First-principles data

* amorphous InGaZnO4 cooled from the melt at 270 K/ps, O atom (bonded to 3 In and 1 Ga; 2.65 Å from the defect) at an O vacancy (charge 0; the missing O was bonded to 2 In and 1 Ga; nearest metals Ga at 1.6 Å, In at 1.7 Å, In at 2.5 Å, In at 3.5 Å and In at 3.5 Å): HSE06 on r²SCAN geometries (remark: such values missed their lab check; a learned potential made the glass) quadrupole coupling C_Q of ¹⁷O 3.21 MHz